Calculated properties

According to HSE06, Ga2AlP2As in Imm2 (remark: doubtful: it includes the strain energy of another functional's geometry) has a formation energy of -0.6 eV per atom.
According to SevenNet-0 (machine-learned potential), BiFe2SbO8 in No. 71 (under uniaxial strain of +0.8% in the [100] direction) has a lowest optical phonon at the zone centre (negative if imaginary) of 68.36 cm⁻¹.
At the SevenNet-l3i5+D3(BJ) (machine-learned potential) level, TaAuO3 in No. 167 shows a volume of 12 Å³ per atom.
At the MACE-MPA-0 (machine-learned potential) level, Ga4B2As3Sb3 in No. 156 shows a volume of 23 Å³ per atom.
According to PBEsol, CuIrMg4 in No. 97 (pressurized to 7.5 GPa) has a density of states within about 0.2 eV of the Fermi level of 0.214 states/eV per atom.
According to r²SCAN, Rh2CdMgN2 in No. 123 has a bulk modulus of 147 GPa.
At the PBEsol level, LaNi2Si in Pmmn (remark: without LO-TO splitting) shows a highest zone-center phonon of 389 cm⁻¹.
According to rVV10, BiSbSTe2 in No. 10 has a bulk modulus of 34 GPa.
According to LDA, AlNbTi in No. 194 has a density of states within about 0.2 eV of the Fermi level of 0.459 states/eV per atom.
At the HSE06 level, TiHf4Sc in No. 38 (-2.4% (100) biaxial strain) shows a theoretical band gap of 0.0 eV.
According to r²SCAN, CoNi3Nb2 in No. 166 has a volume of 13 Å³ per atom.
According to HSE06, NiRh2MgC in No. 123 (-1.6% (110) biaxial strain) (remark: without LO-TO splitting) has a highest zone-center phonon of 553 cm⁻¹.
At the MS-PBEl level, Ni4CoMn in No. 47 shows a density of states within about 0.4 eV of the Fermi level of 0.823 states/eV per atom, a spin polarisation near the Fermi level of -45.66 % and a largest spin moment on one atom of 3.529 μB.
At the PBEsol level, Li3SbS3Te in No. 160 shows a theoretical smallest direct gap of 1.595 eV.
According to PBEsol, InGa2BSb4 in Pm has a density of states within about 0.2 eV of the Fermi level of 0.068 states/eV per atom, a shear modulus (Hill average) of 30.00 GPa, a Young's modulus (Hill average) of 76.22 GPa, a Poisson's ratio (Hill average) of 0.270, a Vickers hardness (empirical estimate) of 4.530 GPa and a longitudinal speed of sound in a polycrystal of 4.064 km/s.
At the r2SCAN+SOC level, A15 V3Pt in Pm-3n (-1.5% uniaxial strain along [110]) shows a density of states within about 0.2 eV of the Fermi level of 1.299 states/eV per atom, an energy relative to the unstrained cell of 2.585 meV/atom and a uniaxial stress, positive in tension of -4.149 GPa.